First-principles data

With r2SCAN meta-GGA, we obtain for Cl at the O position in Ba3NiN2O [P4/mmm] (substituted fraction x = 1/4) (remark: doubtful: the moment doesn't fit the electron count, so bands are partly filled on this k-mesh) a cell spin magnetic moment of 7.293 Bohr magnetons and a maximum local spin moment of 1.015 Bohr magnetons.

Calculations on a neutral Ni vacancy in ScPd2Ni [P4/mmm] (32 atoms/cell) with GGA-PBEsol (remark: doubtful) yield a cell spin magnetic moment of 1.844 Bohr magnetons.